Computed values

* the reaction Ru(EtCp)(dmpd)* → Ru(EtCp)* + dmpd* on Ru(0001) precovered with 7.5 NH per nm², 1.59 nm² cell, dmpd: 2,4-dimethylpentadienyl: RPBE//rev-vdW-DF2 (remark: the layer has a lower arrangement that the search missed; DFT didn't follow the whole path; it binds differently on the clean surface; the clean surface's value is doubtful) TS energy shift, covered minus clean surface, gas-referenced 1.93 eV
* indium gallium oxide (amorphous, 1 In per 5 Ga), Ga atom (bonded to 4 O; 3.75 Å from the defect) at interstitial H (charge -1; as a hydroxyl; nearest metals Ga at 2.4 Å, Ga at 2.5 Å, In at 2.6 Å, Ga at 3.0 Å and Ga at 3.1 Å): DFT (r2SCAN) (remark: not checked against measurements; a learned potential made the glass; metals trap two of the electrons, and in HSE06 such forms are almost never as stable as charge +1; without the cell's charged background, about 0.2 eV higher per unit of positive charge; with the core hole its sign may differ) initial-state Ga 1s core-level binding energy shift relative to the Ga average in the defect-free film -0.15 eV, ΔEB(Ga 1s, initial state) with respect to the same site in the defect-free cell 0.05 eV
* Si(OSiH₃)(OH)₂–CH₃ + H₃PO₄ (aqueous Si–C cleavage, low-k organosilicate cluster model), 3 further explicit waters, etchant at 1 mol/L, direct path with no adduct: ωB97M-V/C-PCM//B3LYP-D4 (remark: this method missed its lab check) ΔG of the reactant complex vs. separated reactants (25 °C) 12.5 kJ/mol, free-energy barrier relative to infinitely separated reactants, Si-O forms, Si-C breaks, 3 H transfers, 25 °C 182.8 kJ/mol, relative Gibbs energy of the post-reaction complex (25 °C, separated reactants as zero) -80.6 kJ/mol
* Al(CH₃CH(CH₂)CH₃)3* + NiCl₂* → Al(CH₃CH(CH₂)CH₃)3Cl* + NiCl* on the Al-terminated Ni₂Al₃(101̄1) surface: r2SCAN+rVV10//rev-vdW-DF2 (remark: the same calculation in rev-vdW-DF2 missed its lab check; the barrier may be far too high, as the path may not begin at the reactant's lowest pose; only an estimate, as no saddle converged) activation energy relative to the separately adsorbed reactants 0.66 eV